DFT results

With r2SCAN with HSE06 band edges, we obtain for a phosphorus vacancy (V_P) in defect zinc-blende P4Si3 a FWHM at 300 K of the luminescence from electron capture by a centre of charge +1 of 0.26 eV. With HSE06, we obtain for the FeHoO3 perovskite (121) surface (terminated by O over 2 O, O and O, from the bulk band edges) (remark: 4f levels left out) a VBM depth below vacuum of 7.23 eV.